Computed values

[HSE06 ΔSCF on r2SCAN geometries] zinc-blende AlAs, vacancy-H pair (v_{As}–H_{i}), charge 0, atom: As with 4 Al at 2.47 to 2.53 Å, 3.8 Å from the defect (remark: such values missed their lab check; one k-point can split like atoms by about 0.3 eV): binding-energy shift of the As 3d photoemission peak from its position in the defect-free material = 0.13 eV
[PBEsol ΔSCF on r2SCAN geometries] cubic BAs in F-43m, No. 216, Si-H pair (Si_{As}–H_{i}), charge 0, atom: As with 4 B at 2.04 to 2.07 Å, 2.9 Å from the defect (remark: such values missed their lab check; one k-point can split like atoms by about 0.3 eV): binding-energy shift of the As 3d photoemission peak from its position in the defect-free material = 0.12 eV